Calculated properties

When W6O15N [Pmma, #51] is calculated with r2SCAN (remark: the magnetic order is undecided), the largest atomic moment is 0.06 μB, the magnetisation is 0.02 T, the size of the spin polarisation at Fermi level is 42 % and the lead of parallel spins over the best other order is 1 meV per magnetic atom.

We ran strained cells' stresses (r2SCAN+rVV10) on AuAlSnTe4 [I-4, #82] (temperature: 600, bands: hse06, carriers: holes, doping: 19) and found that its longitudinal modulus, as AMSET was given it is 57 GPa.